DFT results

PBEsol run on Ba2HfTe4 (I4/mmm), +2.4% biaxial strain in the (001) plane finished: lattice strain Δd/d_0 of the (001) planes = -1.302 %
PBEsol run on rutile NiF2, (001) biaxial strain, ε = +2% (remark: doubtful) finished: lattice strain Δd/d_0 of the (001) planes = -2.233 %
PBEsol run on Mn6SnGeC2 (P4/mmm), (001) biaxial strain, ε = -3% finished: lattice strain Δd/d_0 of the (001) planes = 1.638 %
PBEsol run on Mn-Fe-Ni compound MnFe3Ni12 (P4/mmm), (001) biaxial strain, ε = -0.8% finished: lattice strain Δd/d_0 of the (001) planes = 0.877 %
PBEsol run on rutile VO2 (P42/mnm), +0.8% biaxial strain in the (001) plane finished: lattice strain Δd/d_0 of the (001) planes = -0.562 %
PBEsol run on stannite Cu2CdSnSe4 (I-42m), -0.5% biaxial strain in the (001) plane (remark: doubtful) finished: lattice strain Δd/d_0 of the (001) planes = 0.734 %
PBEsol run on anatase-type ZrO2, (001) biaxial strain, ε = +2% finished: lattice strain Δd/d_0 of the (001) planes = -2.445 %
PBE run on HfZrO4 (hafnium zirconium oxide) (P-4m2), (001) biaxial strain, ε = +0.8% finished: lattice strain Δd/d_0 of the (001) planes = -0.314 %
PBEsol run on GeScInSe4 (I-4m2), (001) biaxial strain, ε = +2% finished: lattice strain Δd/d_0 of the (001) planes = -0.888 %
PBE run on Mn-Pd-Zn compound Mn2PdZn (P4/mmm), (001) biaxial strain, ε = +1.2% (remark: not the ground state) finished: lattice strain Δd/d_0 of the (001) planes = -1.669 %
PBEsol run on Ba2TiRuO6 (barium titanium ruthenium oxide) (P4/mmm), (001) biaxial strain, ε = -0.5% finished: lattice strain Δd/d_0 of the (001) planes = 0.341 %
PBEsol run on Mg4CuSe5 (magnesium copper selenide) (I4/mmm), (001) biaxial strain, ε = +1.5% finished: lattice strain Δd/d_0 of the (001) planes = -0.909 %
PBEsol run on SrCaTi2O6 (I-42m), -3% biaxial strain in the (001) plane finished: lattice strain Δd/d_0 of the (001) planes = 2.213 %
PBE run on alpha-cristobalite GeO2 (P41212), -1.6% biaxial strain in the (001) plane finished: lattice strain Δd/d_0 of the (001) planes = 0.833 %
PBE run on Zn3S2Te (I-4m2), (001) biaxial strain, ε = -4.5% finished: lattice strain Δd/d_0 of the (001) planes = 5.021 %
PBEsol run on HfGeO4 (P-42_1m), (001) biaxial strain, ε = +1.2% finished: lattice strain Δd/d_0 of the (001) planes = -0.753 %